Calculated properties

Calculations on HfTi$_5$O$_6$ (space group P$\bar{6}$) with PET-OMat-S (machine-learned potential) yield a lowest optical phonon at the zone centre (negative if imaginary) of 187.0 cm⁻¹.